With r²SCAN+rVV10, we obtain for Cmce Bi2TeO6(010) on Fm-3m BaO(100) a W_sep of 1.44 J/m^2, a minimum interfacial distance of 2.17 Å and an interface dipole of 3.40 eV.

Calculations on Ba₂ZnSb₂ (010) (Ibam) on Ba₂HfS₄ (001) (I4/mmm) with r²SCAN+rVV10 yield a W_sep of 0.868 J/m^2, a minimum interfacial distance of 3.06 Å and an interface dipole of -0.0575 eV.

With r²SCAN+rVV10, we obtain for NaCl (100) (Fm3̄m) on KMgH₃ (100) (Pm3̄m) a minimum interfacial distance of 2.46 Å.

Calculations on ZrO₂ (1̄11) (baddeleyite structure) with an Ag (001) overlayer with r²SCAN+rVV10 with HSE06 band edges yield an electron injection barrier of 1.21 eV.

Calculations on PbBi₂S₄ (001) (Pnma) with a Mg₂Sn (110) (Fm3̄m) overlayer, lattice match 3 with r²SCAN+rVV10 with HSE06 band edges yield a band offset VBM(film) − VBM(substrate) of 2.01 eV and a band offset CBM(film) − CBM(substrate) of 0.771 eV.

With r²SCAN+rVV10, we obtain for TaN (101̄0) (P6̄2m) on ScAl₃N₄ (010) (Cm) [wurtzite (11-20)] (remark: this method failed a lab check: work of separation) a W_sep of 3.23 J/m^2.

With r²SCAN+rVV10, we obtain for LaCuO₃ (011̄2) (R3̄c) on SmSF (001) (P4/nmm) (remark: this method failed a lab check: work of separation) a W_sep of 1.86 J/m^2.

With r²SCAN, we obtain for a Mn₃Pd/amorphous ZrO₂ gate stack (remark: a learned potential made the glass) a work function of the separated electrode of 4.35 eV and a W_sep (unrelaxed) of 1.83 J/m^2.

Calculations on SrTa on amorphous ZrO2 with r²SCAN with HSE06 band edges (remark: a learned potential made the glass; doubtful) yield a hole injection barrier of 4.30 eV.

With r²SCAN+rVV10, we obtain for the Al (111)/1L-HfS₂ contact a Wad (unrelaxed) of 0.508 J/m^2, a monolayer–substrate separation of 2.83 Å, a contact work function of 4.11 eV and a vacuum level with the sheet relative to that without it of 0.981 eV.

Calculations on R-3m B6P(01-12) on P21/c Ba2TiO4(010) with r²SCAN+rVV10 yield a W_sep of 1.03 J/m^2, a minimum interfacial distance of 1.40 Å and an interface dipole of 2.18 eV.

With r²SCAN+rVV10, we obtain for Nb₂C (011̄2) (anti-CdI2 type) with a Ca (111) overlayer a W_sep of 2.01 J/m^2, a W_adh (upper limit 2 × metal surface energy) of 1.12 J/m^2, a θc of 0 deg and an equilibrium interfacial distance d0 of 2.12 Å.